Computed values

With TASK, we obtain for the oxygen vacancy (V_O) close to the interface of SnO(001) with amorphous Al₂O₃ (7.6 Å into the SnO from interface 2, at a site bonded to 4 Sn) (remark: one site in one model; shallow levels aren't counted) a stable charge across the gap of SnO of 0.00 e.